Computed values

r2SCAN meta-GGA predicts that a Si dangling bond (backed by three Si) with N in place of the Si near the interface of SiO2 on Si0.75Ge0.25(001) strained to Si (0.8 Å into the Si0.75Ge0.25 from interface 2) (remark: one site in one model; shallow levels aren't counted) has a charge state stable throughout the band gap of Si0.75Ge0.25 of 0.00 e.

r2SCAN meta-GGA predicts that B on Si's site near the interface of pseudomorphic Si0.75Ge0.25 on Si(001) (0.7 Å into the Si0.75Ge0.25 from interface 1) (remark: one site in one model; shallow levels aren't counted) has a charge state stable throughout the band gap of Si0.75Ge0.25 of -1 e.